Within DFT-PBEsol, orthorhombic YSc₃InN₅ (space group Imm2, No. 44) is found to have a transverse speed of sound in a polycrystal of 4.810 km/s and an elastic Debye temperature of 690.9 K.

monoclinic MgPbCdSnTe₄ (space group P2/m, No. 10) was studied in BEEF-vdW, where its transverse speed of sound in a polycrystal equals 1.752 km/s and its elastic Debye temperature equals 183.5 K.

Ta3WNi2 (space group Fmm2) was studied in EAM (force field), where its transverse speed of sound in a polycrystal equals 2.166 km/s and its elastic Debye temperature equals 293.1 K.

Within DFT (r2SCAN), tetragonal EuZn₂GaSi (space group I4mm, No. 107) is found to have a transverse speed of sound in a polycrystal of 2.834 km/s and an elastic Debye temperature of 351.9 K.

Within DFT-PBEsol, monoclinic Li₂InAlS₂Se₂ (space group C2, No. 5) is found to have a transverse speed of sound in a polycrystal of 2.211 km/s and an elastic Debye temperature of 260.6 K.

orthorhombic InGaAl₃N₅ (space group Imm2, No. 44) was studied in DFT-PBEsol, where its transverse speed of sound in a polycrystal equals 4.453 km/s and its elastic Debye temperature equals 653.3 K.

Within PET-OMAD-S (machine-learned potential), hexagonal Sc₇Ti (space group P6̄m2, No. 187) is found to have a transverse speed of sound in a polycrystal of 3.047 km/s and an elastic Debye temperature of 356.6 K.

Within DFT-PBEsol, tetragonal Co₅Li (space group P4/mmm, No. 123) is found to have a transverse speed of sound in a polycrystal of 3.077 km/s and an elastic Debye temperature of 460.9 K.

Sn2PbGe3Te6 (space group P1) was studied in DFT (r2SCAN), where its transverse speed of sound in a polycrystal equals 1.712 km/s and its elastic Debye temperature equals 179.4 K.

orthorhombic Li₂MgBrCl₃ (space group Amm2, No. 38) was studied in DFT-PBEsol, where its transverse speed of sound in a polycrystal equals 2.408 km/s and its elastic Debye temperature equals 293.3 K.

Within hybrid DFT (HSE06), tetragonal MgTaPt₂ (space group P4/mmm, No. 123) is found to have a transverse speed of sound in a polycrystal of 2.528 km/s and an elastic Debye temperature of 333.6 K.

Within PET-OMAD-S (machine-learned potential), monoclinic SrY₃Si₄ (space group Cm, No. 8) is found to have a transverse speed of sound in a polycrystal of 3.453 km/s and an elastic Debye temperature of 405.2 K.

Ta2AsP3 (space group P1) was studied in DFT-PBEsol, where its transverse speed of sound in a polycrystal equals 3.559 km/s and its elastic Debye temperature equals 464.0 K.

M'-LuTaO4 (space group P2/c) was studied in DFT-PBEsol, where its transverse speed of sound in a polycrystal equals 2.683 km/s and its elastic Debye temperature equals 391.7 K.

monoclinic Be₂ZnCdSe₄ (space group Pc, No. 7) was studied in MACE-MPA-0 (machine-learned potential), where its transverse speed of sound in a polycrystal equals 2.471 km/s and its elastic Debye temperature equals 294.2 K.

monoclinic SrGeNb₂O₈ (space group C2/m, No. 12) was studied in DFT-PBEsol, where its transverse speed of sound in a polycrystal equals 2.580 km/s and its elastic Debye temperature equals 346.1 K.

Within DFT-PBEsol, monoclinic Nb₁₀CoRh (space group C2/m, No. 12) is found to have a transverse speed of sound in a polycrystal of 2.590 km/s and an elastic Debye temperature of 341.0 K.

orthorhombic Na₂AlInH₈ (space group Amm2, No. 38) was studied in PET-OMat-S (machine-learned potential), where its transverse speed of sound in a polycrystal equals 1.775 km/s and its elastic Debye temperature equals 241.4 K.

Within PET-OMat-S+D3(BJ) (machine-learned potential), BaSrCa4P4 (space group C2/m) is found to have a transverse speed of sound in a polycrystal of 2.861 km/s and an elastic Debye temperature of 308.6 K.

MgHg2ZnTe3S (space group Cm) was studied in PET-OMat-S (machine-learned potential), where its transverse speed of sound in a polycrystal equals 1.623 km/s and its elastic Debye temperature equals 171.4 K.

tetragonal Mn₂Co₄In₅Ga (space group I4/mmm, No. 139) was studied in SevenNet-l3i5 (machine-learned potential), where its transverse speed of sound in a polycrystal equals 1.643 km/s and its elastic Debye temperature equals 221.3 K.

orthorhombic PNSe (space group I2₁2₁2₁, No. 24) was studied in DFT-PBEsol, where its transverse speed of sound in a polycrystal equals 2.704 km/s and its elastic Debye temperature equals 329.9 K.

tetragonal BaCaMo₂O₈ (space group I4̄, No. 82) was studied in DFT-PBEsol, where its transverse speed of sound in a polycrystal equals 2.403 km/s and its elastic Debye temperature equals 328.1 K.

monoclinic Ba₃Mg₂CdO₆ (space group C2, No. 5) was studied in DFT-PBEsol, where its transverse speed of sound in a polycrystal equals 2.471 km/s and its elastic Debye temperature equals 317.9 K.